Calculated properties

Formula, Symmetry, Case, Theory, Remark, Result
In-Ga-O in the amorphous phase (In:Ga at. ratio 2:1), -, "O atom (bonded to 2 In and 1 Ga; 3.02 Å from the defect) at an O vacancy (charge +2; the missing O was bonded to 3 In; nearest metals In at 2.3 Å, In at 2.6 Å, Ga at 2.9 Å, In at 3.3 Å and Ga at 3.4 Å)", r2SCAN, such values missed their lab check; a learned potential made the glass, quadrupole coupling C_Q of ¹⁷O 4.39 MHz; field-gradient asymmetry η 0.52
"hydroxylated α-cristobalite SiO₂(101) (single silanols, 4.9 OH/nm²)", -, "band of the Si-O stretch of OH bonded to Si (mixed with the bend of OH bonded to Si; motion of the slab's own bonds; the lower in wavenumber of 2 such; 2 modes per cell) at the reacting site after the step O-Hf(C5H5)(OH)2* + H2O → O-Hf(OH)3* + CpH (earlier: HfCp(NMe2)3 binds at O-H and loses NMe2 as HNMe2, then H2O replaces the grafted group's NMe2 with OH, releasing HNMe2 (twice)), 1.6 nm² cell", PBEsol, such values missed their lab check in r2SCAN+rVV10; the product may have lower forms, harmonic wavenumber (intensity-weighted mean) 894 cm-1
[ScF₂(OH)(H₂O)₃](aq), -, "distorted octahedral, singlet", ωB97M-V/SMD//B3LYP-D4 with no outer waters, -, intrinsic atomic orbital charge on Sc 1.41 e; mean intrinsic atomic orbital charge per F ligand -0.64 e; mean intrinsic atomic orbital charge per water ligand 0.15 e; intrinsic atomic orbital charge on the hydroxide ligand -0.57 e; intrinsic atomic orbital charge on the most positive H 0.435 e
"monolayer of MoS2, then modified (S replaced by 2 O: 5.7 per nm²)", -, "recoil ejection of SO2 from the surface, kick along the outward normal to the group SO2 as a whole, which has 2 S-O bonds to the surface and whose S lies 0.71 Å below the highest atom, 1.40 nm² cell at 0 K, one trajectory after a recoil of 1.678 eV", r2SCAN molecular dynamics, "may be off, as the trajectory didn't conserve energy well", gain in potential energy (at 35.04 fs) 1.16 eV; gain in potential energy (at 248.04 fs) 0.68 eV; gain in potential energy (at 305.03 fs) 0.91 eV; gain in potential energy (at 368.03 fs) 0.59 eV; gain in potential energy (at 437.03 fs) 0.79 eV; gain in potential energy (at 512.03 fs) 0.75 eV
second TS of hydrolytic In–P bond scission by H2O in aqueous In(OH)₂(H₂O)-PH₂ (a molecular model of InP), -, "6 further explicit waters, in pure water, hydrolysis; at this point: In-P breaks", ωB97M-V/SMD//B3LYP-D4, -, In-P Wiberg bond order (bond to the leaving group) 0.16; intrinsic atomic orbital charge on the central In 1.53 e; intrinsic atomic orbital charge on the leaving P 0.10 e
NiAl, Pm-3m, "in compression along [100], other stresses relaxed", r2SCAN, past the first instability in r2SCAN, volume change (at 10% compressive strain) -2.6 %
"Si(110), with one H on each top Si atom, then modified (added HF: 0.8 per nm²)", -, "recoil ejection of F from the surface, kick along the outward normal to the F atom, which has 1 F-Si bond to the surface and is outermost, 1.25 nm² cell at 0 K, one trajectory after a recoil of 7.243 eV", r2SCAN molecular dynamics, -, magnetic moment within the F's atomic spheres (at 6.53 fs) 0.00 μB; magnetic moment within the F's atomic spheres (at 14.21 fs) 0.00 μB; magnetic moment within the F's atomic spheres (at 23.13 fs) 0.00 μB; magnetic moment within the F's atomic spheres (at 33.63 fs) 0.41 μB; magnetic moment within the F's atomic spheres (at 45.63 fs) 0.49 μB; magnetic moment within the F's atomic spheres (at 60.63 fs) 0.54 μB
gas-phase proton-transfer reaction MoO₂I₂ + H₂O₂ → MoO₂(OOH)I + HI, -, -, CCSD(T)//ωB97X-D3(BJ), the same calculation in ωB97M-V missed its lab check on transition metals' reaction enthalpies, reaction enthalpy at 298 K 21.3 kJ/mol
amorphous 1:4:1 indium-gallium-zinc oxide, -, "O atom (bonded to 1 In and 2 Ga; 3.32 Å from the defect) at interstitial H (charge +1; as a hydroxyl; nearest metals Zn at 2.4 Å, Ga at 2.5 Å, Ga at 2.5 Å, In at 2.7 Å and In at 2.8 Å)", LAK on r2SCAN geometries, such values missed their lab check; a learned potential made the glass, quadrupole coupling C_Q of ¹⁷O 4.84 MHz
bond scission of adsorbed SiH₂ that gives SiH* and H* on platinum (111), -, -, optB88-vdW//rev-vdW-DF2, not checked against measurements, reaction energy (each species adsorbed separately) -0.76 eV
α-Al2O3, R-3c, "Ca on Al's site next to N on O's site, charge +1, spin 1/2, about C1 symmetry, nucleus: Ca with 5 O at 2.09 to 2.50 Å and 1 N at 2.40 Å, part of the defect, 2.4 Å from the atom with the most spin", HSE06, this charge is never the stable one; the isotropic part lacks core polarization, isotropic ⁴³Ca hyperfine coupling a 1.26 MHz; axial ⁴³Ca hyperfine coupling b (A∥ = a + 2b) -0.15 MHz
a-SiO₂ on a-InGaZnO₄, -, Ga atom (bonded to 4 O at 1.80 to 1.92 Å; 4.8 Å from the defect's centre; 3.7 Å into the amorphous InGaZnO4 from the interface) at an O vacancy with added N (charge +5; 0.5 Å into the amorphous InGaZnO4 from the interface) in a stack, r2SCAN ΔSCF on HSE06 geometries, atoms' shifts narrowly missed their lab check; one small model of the interface; includes a wider rearrangement of the stack; an unsure alignment; atoms move off their sites; the passivant doesn't stay bonded at the defect, core-level Ga 2p binding-energy shift (relative to the mean line inside the amorphous InGaZnO4 without the defect) 0.37 eV
Ta, Im-3m, "niobium replacing tantalum at the pure edge (1/2)⟨111⟩ dislocation, Burgers vector 1/2⟨111⟩, line along ⟨112⟩, glide plane (110), one defect per 8.0 Å of line", PBEsol, the same calculation in r2SCAN missed its lab check, binding energy to the dislocation (positive if they attract) 0.06 eV
reaction SiH3N(CH3)2* → N(CH3)2* + SiH3* on Ru/Si-terminated CsCl-type RuSi(110) precovered with 6.2 CO per nm², -, 0.97 nm² cell, RPBE//rev-vdW-DF2, "the surface itself rearranges; an adsorbed state may be short-lived; no saddle was found on the path; the reactant is unbound in this method, so this means little", energy of the proposed path's top above the adsorbed reactant 0.69 eV
4H-SiC, P63mc, "Ga on Si's site next to interstitial O, 4H polytype, charge 0, spin 1/2, on the quasi-cubic site of Si, about Cs symmetry, nucleus: Si with 1 O at 1.65 Å and 3 C at 1.84 to 1.85 Å, 2.63 Å from the atom with the most spin", HSE06, the isotropic part lacks core polarization, principal ²⁹Si hyperfine value (smallest in size) -52.4 MHz; principal ²⁹Si hyperfine value (middle in size) -52.5 MHz; principal ²⁹Si hyperfine value (largest in size) -64.7 MHz
AlN, P6₃mc, "interstitial Mg at the ⟨a+c⟩ mixed TD, Burgers vector 1/3⟨11-23⟩, line along [0001], glide plane (1-100), lowest core structure found, one defect per 10.0 Å of line", r2SCAN, "this method missed its lab check in Si; the core shifts or is rebuilt, so it depends on the defects' spacing; may not be converged with the cell's size", "binding energy to the dislocation (positive if they attract, Fermi level 0.9 eV above the valence band) 3.71 eV; binding energy to the dislocation (positive if they attract, Fermi level 3.58 eV above the valence band) 9.11 eV"